Within HSE06+D3, CuInTe2 in I-42d is found to have a calculated band gap of 1.2 eV. Measurements on it find a band gap of 0.95 eV (chalcopyrite, 298 K). Within the RPA on parting layers (on PBEsol's orbitals, with r2SCAN+rVV10's spacing and relaxation), In2SnBr6 in P-1 is found to have an exfoliation energy by the RPA of 8.4 meV/Å².